- olivine-type Mn2SiS4 in Pnma: LAK (remark: not the ground state) maximum site-projected spin moment 4.513 μB
- tetragonal Ba<sub>2</sub>CoMnO<sub>5</sub> in P4/mmm: LDA+U maximum site-projected spin moment 3.942 μB
- monoclinic ordered Zr<sub>0.25</sub>Ti<sub>0.75</sub>O<sub>2</sub> in Pm, neutral V<sub>Ti</sub> center (site 2 of 3), 24-atom cell: HSEsol (remark: doubtful: differences from other cells or methods may come from unequal k-meshes, smearings or other settings) maximum site-projected spin moment 0.982 μB
- ilmenite-type MnNiO<sub>3</sub>, (0001) surface plane, 9.1 Å film: GGA-PBE (remark: not the ground state; doubtful) maximum site-projected spin moment 2.495 μB
- tetragonal HgMnTe<sub>2</sub> in P-4m2: DFT-LDA maximum site-projected spin moment 4.362 μB
- triclinic Al<sub>4</sub>B<sub>24</sub>CN<sub>27</sub> in P1: rVV10 maximum site-projected spin moment 0.243 μB
- orthorhombic TiRuO<sub>4</sub> in Cmmm: HSE maximum site-projected spin moment 1.211 μB
- orthorhombic AlAs in Imm2, Pb<sub>Al</sub> center, under -1.5% of biaxial strain in the (110) plane, 1 in 16: r²SCAN maximum site-projected spin moment 0.103 μB